| Compound | Symmetry | System | Method | Remark | Result |
|---|---|---|---|---|---|
| FeCoPtNi | R3m | - | r²SCAN | doubtful: it includes the strain energy of another functional's geometry | energy of formation 0.0 eV/atom |
| In2GaSe4 | - | sheet | PBE+D3(BJ) | - | calculated band gap 0.0 eV |
| Bi2Te2Se | - | sheet, two layers, parallel, Te over Se | rSCAN | - | calculated smallest direct gap 0.711 eV |
| SrCaH4 | P4/mmm | periodic 1/1 multilayer | r2SCAN+D3(BJ) | - | elastic Debye temperature 463.6 K |
| CoCuAs4 | P-1 | - | DFT-LDA | - | calculated band gap 0.0 eV |
| La2MnCoSiGe | Pm | periodic 2/2 multilayer | BLYP | - | largest spin moment on one atom 2.184 μB |
| Pb3CdS4 | R-3m | - | PET-OMat-S (machine-learned potential) | - | energy of formation -0.5 eV/atom |
| TaNbCN | Pmm2 | periodic 2/2 multilayer | LAK | doubtful: it includes the strain energy of another functional's geometry | energy of formation -0.7 eV/atom |